Simulation summary

a vacancy of N at the 180° domain wall on (10-10) in wurtzite AlN, the zigzag inversion boundary IDB*, at +4% biaxial strain across the polar axis, charge +1, one defect per 94 Å² of wall by r2SCAN+rVV10 (remark: not checked against measurements; uncorrected for its images' field, which can attract the wall) → binding energy to the wall (positive if they attract) 0.158 eV, size of its energy difference between the two domains 0.000 eV
polar orthorhombic Pca2₁ Hf<sub>0.5</sub>Zr<sub>0.5</sub>O<sub>2</sub> with Al on an Hf site paired with a vacant O site at the 180° domain wall on (100), charge state +1, 3-fold O site, defect positions (0, 0, 0) and (0.25, -0.25, -0.25) in the cell of the nonpolar parent phase, alternating cation layers along c, tetragonal pattern and polar-layer registry preserved, 1 defect/51 Å² of wall by LDA on r2SCAN+rVV10 geometries (remark: not checked against measurements; the wall slides freely from some places; the fixed cell favours places midway through a step; the wall is held partway through a step, so it depends on the defects' spacing; uncorrected for its images' field, which can attract the wall) → binding energy to the wall (positive if they attract) 0.474 eV